LAK on r2SCAN geometries run on amorphous InGaZnO4 with a low mass density of 5.24 g cm⁻³, In atom (with a share of the trapped electrons; neighbours O at 2.17, 2.23, 2.25 and 2.35 Å; nearest metal Ga at 2.70 Å; 1.94 Å from the defect) at an O vacancy (charge 0; the missing O was bonded to 1 In, 1 Ga and 1 Zn; nearest metals Ga at 1.5 Å, In at 1.9 Å, Zn at 3.0 Å, Zn at 3.4 Å and Zn at 3.7 Å) (remark: such values missed their lab check, which had only other elements; a learned potential made the glass) finished: nuclear quadrupole interaction constant C_Q(¹¹⁵In) = 284 MHz, EFG asymmetry parameter η = 0.29
HSE06 on r2SCAN geometries run on amorphous In-Ga-Zn-O (In:Ga:Zn = 2:2:1), In atom (bonded to 5 O at 2.06 to 2.26 Å), pristine, quenched model 3 (remark: such values missed their lab check, which had only other elements; a learned potential made the glass) finished: nuclear quadrupole interaction constant C_Q(¹¹⁵In) = 298 MHz
r2SCAN meta-GGA run on amorphous In-Ga-Zn oxide (In:Ga:Zn = 4:1:1), In atom (bonded to 6 O; 3.95 Å from the defect) at interstitial H (charge -1; as H on metal; nearest metals In at 1.8 Å, Zn at 2.1 Å, In at 2.6 Å, Zn at 2.8 Å and In at 3.0 Å) (remark: such values missed their lab check, which had only other elements; a learned potential made the glass; usually not the lowest form at this charge) finished: nuclear quadrupole interaction constant C_Q(¹¹⁵In) = 156 MHz, EFG asymmetry parameter η = 0.68
HSE06 on r2SCAN geometries run on amorphous In-Ga-Zn-O (In:Ga:Zn = 2:1:1), In atom (bonded to 6 O; 3.68 Å from the defect) at interstitial H (charge +1; as a hydroxyl; nearest metals Zn at 2.5 Å, In at 2.5 Å, In at 2.6 Å, Ga at 2.7 Å and In at 3.1 Å) (remark: such values missed their lab check, which had only other elements; a learned potential made the glass) finished: nuclear quadrupole interaction constant C_Q(¹¹⁵In) = 310 MHz
LAK on r2SCAN geometries run on amorphous In-Ga-Zn-O (In:Ga:Zn = 10:1:1), In atom (bonded to 6 O at 2.13 to 2.28 Å), pristine, quenched model 3 (remark: such values missed their lab check, which had only other elements; a learned potential made the glass) finished: nuclear quadrupole interaction constant C_Q(¹¹⁵In) = 82 MHz
LAK on r2SCAN geometries run on amorphous form of In2O3, In atom (bonded to 6 O and 1 H; to 6 O without the defect; 2.02 Å from the defect) at interstitial H (charge -1; as H on metal; nearest metals In at 1.8 Å, In at 2.0 Å, In at 2.2 Å, In at 3.0 Å and In at 3.4 Å) (remark: such values missed their lab check, which had only other elements; a learned potential made the glass; usually not the lowest form at this charge; includes a lasting rearrangement of the glass) finished: nuclear quadrupole interaction constant C_Q(¹¹⁵In) = -249 MHz